Simulation summary

| Crystal | Symmetry | Theory | Result |
|---|---|---|---|
| Cd3Mg3SSe5 | P31m, trigonal | DFT (PBE) | crystallographic density Dx 4.188 g/cc; mean nearest-neighbor separation 2.579 Å; lattice parameter a 7.421 Å; length of lattice vector c 6.959 Å; average bond length from S to its 4 closest atoms 2.517 Å; average bond length from Se to its 4 closest atoms 2.642 Å |
| ordered Ba0.5Sr0.5HfO3 | Cmmm, orthorhombic | DFT (PBE) | crystallographic density Dx 7.778 g/cc; mean nearest-neighbor separation 2.236 Å; lattice parameter a 8.308 Å; cell parameter along the b axis 8.344 Å; length of lattice vector c 4.175 Å; average bond length from Hf to its 5 closest atoms 2.087 Å |
| ordered Mo1.5W0.5Pt3Au3 | I4mm, tetragonal | DFT (PBE) | crystallographic density Dx 17.54 g/cc; mean nearest-neighbor separation 2.786 Å; lattice parameter a 5.650 Å; length of lattice vector c 16.75 Å; average bond length from Mo to its 12 closest atoms 2.884 Å; average bond length from W to its 12 closest atoms 2.838 Å |
| GeHfN8Si4 | P1, triclinic | DFT (PBEsol) | crystallographic density Dx 5.314 g/cc; mean nearest-neighbor separation 1.760 Å; lattice parameter a 5.754 Å; cell parameter along the b axis 5.785 Å; length of lattice vector c 5.793 Å; average bond length from Ge to its 4 closest atoms 1.855 Å |